Task: estimate the MACE-MPA-0 (machine-learned potential) result for Sc incorporated on the Y sublattice in rhombohedral Y₂Co₃Ge (yttrium cobalt germanide) (space group R3̄m) (1-in-8 replacement).
Answer: ΔE_sub -0.36 eV

Task: estimate the hybrid DFT (HSE06) result for Y substituting for Ca in Ca2IrSn8 (space group P4/mmm) (1 in 8).
Answer: ΔE_sub -0.34 eV

Task: estimate the DFT (r2SCAN) result for Tl substituting for Cd in CdZn2Te3 (space group Cc) (1 in 6).
Answer: ΔE_sub 1.39 eV

Task: estimate the PET-OMAD-S+D3(BJ) (machine-learned potential) result for As incorporated on the P sublattice in tetragonal TaP (tantalum monophosphide) (space group I4₁md) (1-in-18 replacement).
Answer: ΔE_sub 0.94 eV

Q: What does hybrid DFT (HSE06) give for S incorporated on the N sublattice in monoclinic InAl₂NAs₂ (space group Cm) (1-in-6 replacement)?
A: The ΔE_sub is -0.73 eV.

Q: What does r²SCAN+SOC give for Ti incorporated on the Zr sublattice (site 3 of 3) in monoclinic Zr₅C₃N₂ (space group C2/m) (1-in-15 replacement) (remark: doubtful: it includes the strain energy of another functional's geometry)?
A: The ΔE_sub is 0.55 eV.

Task: estimate the TM result for Ga incorporated on the Ge sublattice in tetragonal SrPdAgGe₂ (strontium palladium silver germanide) (space group I4̄m2) (1-in-10 replacement) (remark: doubtful: it includes the strain energy of another functional's geometry).
Answer: ΔE_sub 0.12 eV

Q: What does r²SCAN+SOC give for In substituting for Al (next to 3 As and 1 Sb) in Ga2Al3As2Sb3 (space group R3m) (1 in 12)?
A: The ΔE_sub is 0.15 eV.

Task: estimate the DFT (PBEsol) result for Hg incorporated on the Zn sublattice in wurtzite-stannite Ag₂ZnGeS₄ (1-in-4 replacement).
Answer: ΔE_sub 1.20 eV

Task: estimate the r²SCAN+rVV10+SOC result for S incorporated on the Sb sublattice (site 2 of 3) in rhombohedral In₄Ga₃Sb₇ (indium gallium antimonide) (space group R3) (1-in-14 replacement) (remark: doubtful: it includes the strain energy of another functional's geometry).
Answer: ΔE_sub -0.27 eV

Q: What does vdW-DF2 give for Sn incorporated on the P sublattice in CrVO4-type aluminium orthophosphate (1-in-8 replacement) (remark: doubtful: it includes the strain energy of another functional's geometry)?
A: The ΔE_sub is 6.30 eV.

Task: estimate the DFT (LDA) result for Bi incorporated on the S sublattice in stannite Ag₂CdSnS₄ (1-in-16 replacement) (remark: doubtful: it includes the strain energy of another functional's geometry).
Answer: ΔE_sub 1.79 eV